Calculated properties

Calculations on a neutral Sn-site vacancy (V(Sn)) (next to 4 S and 2 Se) in a sheet of SnSSe (27-atom host supercell) with PBE (remark: doubtful) yield a VBM depth below vacuum of 6.20 eV. With PBE, we obtain for the (110) surface of RuFe2Ni (space group P4/mmm) (4.2 Å thick film) a mean nearest-neighbour distance of 2.449 Å, a separation of the film's two opposite outermost atomic planes of 2.335 Å and a shortest interatomic distance d_min of 2.436 Å. Calculations on the (100) surface of RhCo (space group C2/m) (12.5 Å film) with MACE-MPA-0 (machine-learned potential) yield a surface formation energy of 1.99 J/m². With PET-MAD-S 1.6 (machine-learned potential), we obtain for AuCuSn2 (space group P-3m1) a Voigt–Reuss–Hill shear modulus of 27.61 GPa, a polycrystalline Young's modulus (Hill) of 74.50 GPa, an elastic modulus C11 of 111.1 GPa, an elastic modulus C12 of 71.69 GPa, an elastic modulus C13 of 56.21 GPa and an elastic modulus C33 of 154.4 GPa. With revTPSS, we obtain for CsSnICl2 (space group P4/mmm) an effective mass of electrons of 0.09 mₑ. Calculations on VPtSi (space group F-43m) with PBE yield a magnetic moment of 0.33 μB per atom. With PET-OMat-S (machine-learned potential), we obtain for Ca4TeSe3 (space group Pm-3m) a V/N of 28.2 Å3/atom. Calculations on ordered Zn0.75Cd0.25S (space group P-43m) with PET-OMAD-S+D3(BJ) (machine-learned potential) yield a Debye characteristic temperature from elastic data of 304.4 K.